Computed values

V2MoSe6 (space group #187) / SOGGA (remark: doubtful: it includes the strain energy of another functional's geometry) / enthalpy of formation: -0.71 eV/atom
Eu2H3Cl (space group P-3m1), +2.4% biaxial strain in the (0001) plane, other dimensions held / PBEsol+SOC / magnetization M: 2.32 μB per atom
Co9B2Ge4 (space group #121) / BEEF-vdW (remark: doubtful: it includes the strain energy of another functional's geometry) / enthalpy of formation: -0.18 eV/atom
Cu4Ag2Al9 (space group #12), +0.75% uniaxial strain along [010] / r²SCAN / DOS within ~0.4 eV of EF: 0.303 states/eV per atom / total energy per atom referenced to zero strain: 0.276 meV/atom / uniaxial stress σ (positive in tension): 1.001 GPa
PtCo5Al6 (space group #65), at 8 GPa / PBEsol+DMFT / calculated Eg: 0.00 eV
Fe2Pt3Co2 (space group #12) / MACE-MPA-0 (machine-learned potential) / enthalpy of formation: -0.11 eV/atom
In3Ga4SbAs6 (space group #160), +1% biaxial strain in the (0001) plane / PBEsol / total energy per atom referenced to zero strain: 1.843 meV/atom / mean biaxial stress (tension positive): 1.190 GPa
NpAsSe (space group #129) / LDA / calculated Eg: 0.00 eV
Y2ScGaO6 (space group R-3) / GW (G0W0@HSE06) / strong optical absorption onset E_onset at 10 μm⁻¹: 7.276 eV / reflectance at 589 nm: 10.47 % / refractive index at a wavelength of 589 nm: 1.957 / imaginary refractive index (589 nm): 0.000 / refractive index at a wavelength of 193 nm: 2.376 / imaginary refractive index (193 nm): 0.000
PbSiGe2 (space group #38), +1.6% uniaxial strain along [100], other dimensions held / PET-OMat-S (machine-learned potential) / total energy per atom referenced to zero strain: 1.802 meV/atom / uniaxial stress σ (positive in tension): 1.333 GPa
C38H52N2O2 (space group #2) / HSE06+D3 / calculated Eg: 2.76 eV
V2GaC (space group P63/mmc), +1% biaxial strain in the (0001) plane / WC / calculated Eg: 0.00 eV
C6H13ClN2 (space group #36), at 3 GPa / r2SCAN+D3(BJ) (remark: doubtful: two programs disagree under rVV10) / directionally averaged hole effective mass (harmonic mean): 5.522 mₑ
Sc2Se3 (space group Fddd), +3% uniaxial strain along [001] / LDA / directionally averaged hole effective mass (harmonic mean): 0.323 mₑ
Cs4Au2SbP (space group #38) / rSCAN / directionally averaged hole effective mass (harmonic mean): 0.998 mₑ
Fe3Rh (space group #225) / SevenNet-l3i5 (machine-learned potential) / bulk elastic modulus: 190 GPa
In7PAs6 (space group #160) / r2SCAN+rVV10 (remark: doubtful: it includes the strain energy of another functional's geometry) / enthalpy of formation: -0.35 eV/atom
HfZr2Ti2O10 (space group #160), at 10 GPa / r²SCAN / relative change in volume ΔV/V0: -3.473 %
Mg2PAs3 (space group #36) / HSE06 / average volume per atom: 24.3 A^3/atom
In3Al2P3Sb2 (space group #44), +1% uniaxial strain along [100], other dimensions held / r²SCAN / directionally averaged hole effective mass (harmonic mean): 0.194 mₑ / total energy per atom referenced to zero strain: 0.947 meV/atom / uniaxial stress σ (positive in tension): 1.128 GPa
Ge3NbO8 (space group #65) / LDA / average volume per atom: 9.2 A^3/atom
Ge6S2SeTe3 (space group #47) / PBEsol / average volume per atom: 23.0 A^3/atom
Hf5Mn4Ru (space group #123) / SevenNet-0 (machine-learned potential) / bulk elastic modulus: 171 GPa
Au2CdSiSeTe3 (space group #1) / r²SCAN / average volume per atom: 31.0 A^3/atom